* monoclinic SnGe2Si4C3 (Cm): PET-MAD-S 1.6 (machine-learned potential) θD from elastic constants 553.3 K
* Ca2Pb4Se3S3 (Pmmm): PET-OMat-S (machine-learned potential) θD from elastic constants 225.5 K
* orthorhombic HfTi2Sb (Cmcm): DFT-PBEsol θD from elastic constants 283.6 K
* triclinic Sc5Fe (P-1): DFT-r2SCAN θD from elastic constants 377.6 K